Computed values

gaseous Nb(NMe2)3 (name: tris(dimethylamido)niobium) was studied in ωB97M-V//ωB97X-D3(BJ) (remark: not checked against measurements; a ground state's spin is unsure), where its adiabatic electron affinity equals 0.22 eV and its negative-ion vertical detachment energy equals 0.98 eV.